Simulation summary

hafnon (hafnium silicate), Fe-on-Hf substitution (Fe_Hf), charge -2, spin 2, about D2d symmetry, nucleus: Si with 4 O at 1.60 to 1.64 Å, 2.99 Å from the atom with the most spin, mean of 2 alike / PBEsol on HSE06 geometries / Voronoi atomic spin population ρ 0.002 electrons
C-type yttrium oxide, F–Hf defect pair (F_O–Hf_Y), charge -1, spin 1/2, on the Y site with 6 O at a mean 2.28 Å, about C1 symmetry, nucleus: Y with 5 O at 2.22 to 2.36 Å and 1 F at 2.32 Å, with the most spin / DD-PBE0 on HSE06 geometries / Voronoi atomic spin population ρ 0.203 electrons
monoclinic hafnium oxide in P2₁/c, #14, S–Zr defect pair (S_O–Zr_Hf), charge +1, spin 1/2, on the O site with 3 Hf at a mean 2.08 Å, about C1 symmetry, nucleus: Hf with 6 O at 2.06 to 2.18 Å and 1 S at 2.44 Å, 2.44 Å from the atom with the most spin / r²SCAN on HSE06 geometries (remark: this charge is never the stable one) / Voronoi atomic spin population ρ -0.003 electrons
4H-silicon carbide, Pt-on-Si substitution (Pt_Si), 4H polytype, charge 0, spin 1, on the hexagonal site of Si, about Cs symmetry, nucleus: Pt with 4 C at 2.03 to 2.09 Å, part of the defect and with the most spin / DD-PBE0 on HSE06 geometries (remark: the ground state is unsure) / Voronoi atomic spin population ρ 0.641 electrons